formula, case, theory, remark, nuclear quadrupole coupling constant C_Q of ¹⁷O [MHz], η (EFG)
non-crystalline InGaZnO4, "O atom (bonded to 2 Ga and 1 Zn; 2.94 Å from the defect) at an O vacancy (charge 0; the missing O was bonded to 1 Ga and 2 Zn; nearest metals Zn at 1.6 Å, Ga at 1.7 Å, Zn at 1.8 Å, Zn at 2.7 Å and Zn at 3.3 Å)", r²SCAN, such values missed their lab check; a learned potential made the glass, 4.56, 0.80